Simulation summary

Fe6Co5Ni in #47
functional: GGA-PBE
density of states within about 0.4 eV of the Fermi level: 0.842 states/eV per atom
spin polarisation near the Fermi level: -62.29 %
largest spin moment on one atom: 2.807 μB

NiGa4 in #139
functional: GGA-PBE
density of states within about 0.4 eV of the Fermi level: 0.438 states/eV per atom

Ti8CN7 in #65, +3% (001) biaxial strain, out-of-plane dimension fixed
functional: rSCAN
density of states within about 0.4 eV of the Fermi level: 0.421 states/eV per atom

VSn3S8 in #10
functional: PBE+D3(BJ)
density of states within about 0.4 eV of the Fermi level: 0.321 states/eV per atom
spin polarisation near the Fermi level: 48.50 %
largest spin moment on one atom: 0.747 μB

mu-Nb6Co7
functional: DFT-LDA
density of states within about 0.4 eV of the Fermi level: 1.276 states/eV per atom
largest spin moment on one atom: 0.000 μB

HfZrAlN3 in #156
functional: GGA-PBEsol
density of states within about 0.4 eV of the Fermi level: 0.178 states/eV per atom

LiZnGa2 in #10, constrained to the LiCdGa2 lattice
functional: DFT-LDA
density of states within about 0.4 eV of the Fermi level: 0.362 states/eV per atom

Ti2PdZn in #123, constrained to the Mn2PdZn lattice
functional: rVV10
density of states within about 0.4 eV of the Fermi level: 1.071 states/eV per atom

MoW2S9 in #65, at 2 gigapascals
functional: GFN1-xTB (tight binding)
density of states within about 0.4 eV of the Fermi level: 0.309 states/eV per atom

Ge8Si7C in #8, -2.4% strain along [001], no Poisson relaxation
functional: r²SCAN
density of states within about 0.4 eV of the Fermi level: 0.067 states/eV per atom

InVO3 in #62
functional: GGA-PBEsol
density of states within about 0.4 eV of the Fermi level: 0.490 states/eV per atom
spin polarisation near the Fermi level: 93.32 %
largest spin moment on one atom: 1.421 μB

Ba2LaCu2VO8 in #123
functional: r²SCAN
remark: doubtful
density of states within about 0.4 eV of the Fermi level: 0.158 states/eV per atom